| formula | symmetry | functional | remark | formation energy [eV atom⁻¹] | experiment |
|---|---|---|---|---|---|
| C$_{10}$H$_{4}$F$_{2}$O$_{2}$Se | Pnma, orthorhombic | rVV10 | - | -0.3 | - |
| Pb3HgS4 | P4/mmm | LDA | - | -0.6 | - |
| AlGa$_{4}$Sb$_{3}$As$_{2}$ | R3m, rhombohedral | GGA-PBEsol | - | -0.2 | - |
| YLuTa$_{2}$N$_{4}$O$_{2}$ | Fmm2, orthorhombic | r²SCAN | - | -2.1 | - |
| rock-salt zinc telluride | - | HSE06 | - | -0.3 | ZnTe (F-43m): formation enthalpy = -28.1 kcal/mol, or -0.609 eV/atom (298 K) |
| KAg3CdC6N6 | P312 | HSE06 | - | 0.2 | - |
| K$_{2}$BaSiSe$_{4}$ | I$\bar{4}$2m, tetragonal | PBEsol+D3 | - | -1.2 | - |
| V$_{3}$Te | I$\bar{4}$2m, tetragonal | HSE06 | doubtful: it includes the strain energy of another functional's geometry | 0.0 | - |
| Mg$_{2}$SSe | I4$_{1}$/amd, tetragonal | GGA-PBEsol | - | -1.4 | - |
| Ce2AgAuGe2 | P3m1 | GGA-PBEsol | - | -0.6 | - |
| WCo$_{3}$ | P$\bar{6}$m2, hexagonal | HSE06 | doubtful: it relaxed to a cell whose proportions differ from the given one's by over 8% | 0.3 | - |
| CaBi$_{2}$TiO$_{6}$ | R3, rhombohedral | r²SCAN | - | -2.3 | - |